First-principles data

monoclinic Br1 Cs1 Fe1 I2 (No. 12) by HISS (remark: doubtful: it relaxed to a cell whose proportions differ from the given one's by over 8%) → calculated energy gap 4.29 eV
(010)-oriented monoclinic Ag1 O6 Sr5 surface (No. 12), film thickness 15.8 Å by HSE06 → calculated energy gap 0.00 eV